First-principles data

near-interfacial V_O in an amorphous Al₂O₃/InGaZnO₄ bilayer, both layers amorphous, 1.5 Å into the amorphous InGaZnO4 from interface 1, at a site bonded to 1 Ga + 2 In by HISS (remark: one site in one model; a nearby site is lower; a lower state of another sort isn't counted; the carrier is trapped on other atoms nearby; a lower structure may be missing; the same calculation in HSE06 missed its lab check) => effective correlation energy U_eff at charge state +1 -0.28 eV
O_i in a melt-quenched a-InGaZnO₄ model, dT/dt = -3 K/ps during the quench, at a site where it rests at charge 0 as a peroxide ion, with O bonded to Zn at 2.08 Å, Ga at 2.20 Å, Zn at 2.21 Å, and O bonded to Ga at 1.93 Å, In at 2.20 Å by HISS (remark: a learned potential made the glass; not checked against measurements, and a related check on crystals missed; a single hole may be bound too weakly; one site in one model) => U_eff 0.05 eV
unsaturated bond on a Si atom bonded to three C atoms, close to the interface of SiO₂ on the polar faces of 4H-SiC, model 3, 0.7 Å into the 4H-SiC from interface 1, the Si face, (0001), of 4H-SiC against SiO2 by HSE06 (remark: one site in one model; this method failed its lab check) => effective correlation energy U_eff at charge state 0 1.30 eV
substitutional N on the O site in amorphous In-Ga-O (In:Ga = 1:1), at an O site originally bonded to Ga at 1.84 Å, Ga at 1.85 Å, In at 2.18 Å by HSE06 (relaxed in HSE06) (remark: a learned potential made the glass; not checked against measurements, and a related check on crystals missed; one site in one model) => U_eff 0.48 eV